DFT results

Formula & Symmetry & System & Functional & Calculated VBM–CBM gap [eV] & experiment \\
\hline
ordered In0.5Al0.5Se & I4/mcm & - & DFT-r2SCAN & 0.00 & - \\
HRhS2 & Pmn2_1 & - & PBEsol+DMFT & 0.69 & - \\
MoTe2 & P-6m2 & sheet, 1 layer & DFT-HSE06 & 1.48 & MoTe2 (phase not stated): optical gap = 1.1 eV (monolayer, A-exciton energy) \\
MgRh2 & P63/mmc & (10-10) surface, 13.2 Å film & HSE12 & 0.00 & - \\
Zr2Ge & - & (101) film, ~10 Å thick, outermost Ge replaced by Al & DFT-HSE06 & 0.00 & - \\
ordered In0.25Al0.75P0.75Sb0.25 & R3m & (11-20)-oriented surface, film 10.1 angstroms in thickness & HSEsol & 1.07 & - \\
ordered Ni3Cu2Al0.5Ga0.5 & C2/m & - & DFT-HSE06 & 0.00 & - \\
Fe3N2 & Pnma & (001)-oriented surface, film 16.5 angstroms in thickness & DFT-HSE06 & 0.00 & - \\